Computed values

LAK on r2SCAN geometries gives Na-substituted ZnTe (F-43m, Zn-site dopant fraction 6.25%, dopant concentration 1.1×10²¹ cm⁻³) (periodic array of neutral dopants, at the undoped r2SCAN+rVV10 lattice, no spin-orbit coupling) (remark: the same calculation in HSE06 missed its lab check) a calculated band gap change of the undoped host at the same hole concentration in a jellium background of 0.005 eV, an upward shift of the absorption onset energy (pristine host, same hole density, uniform neutralising background) of 0.458 eV, an optical effective mass for the same hole doping modelled by a uniform neutralising background instead of dopants of 0.552 m0 and an unscreened plasmon energy of the undoped host at matched hole density in a homogeneous neutralizing background of 1.67 eV.

HSE06 gives a substitutional Gd impurity at the Mo site (Gd(Mo)) in 2H-MoSe2 (remark: the carriers may be the host's own; not checked against measurements; 4f levels left out) a charge-state transition level (0/−) referenced to the VBM of 0.29 eV, a charge-state transition level (0/−) under the CBM of 1.13 eV, a charge-state transition level (−/2−) referenced to the VBM of 0.75 eV and a charge-state transition level (−/2−) under the CBM of 0.66 eV.

ωB97X-D3(BJ) gives the gas-phase reaction Hf(CH3O)3Cp + Si(OH)(NH2)3 → Hf(OSi(NH2)3)(CH3O)3 + CpH (second reactant: a molecular model of a silanol on nitride; surface modeled: silicon nitride) (remark: the new group bends back onto the metal, which a surface may not allow) a molar reaction entropy ΔrS at T = 298 K and p = 1 bar of -9.9 J/(mol K).

HSE06 predicts that a Si–B defect pair (Si(i)–B(Si)) in diamond cubic Si in Fd-3m (net spin 1 μB at charge 0 and 0 μB at charge -1) (remark: one charge is never the lowest (negative U); such values missed their lab check) has a spectral width of the emission at T = 0 K (h⁺ capture, initial q = -1) of 0.16 eV.